compound & case & method & remark & energy cost of removal at the easiest site found, with any ligands abstracted from the surface [eV] \\
\hline
Ge(110), with one H on each top Ge atom, after adsorbing 2.2 HCl per nm² & removal of one surface atom as GeH3(g), 1.36 nm² cell & rev-vdW-DF2//r2SCAN+rVV10 & not checked against measurements; a rebuilt layer, which a real surface needn't reach; an upper bound & 2.88 \\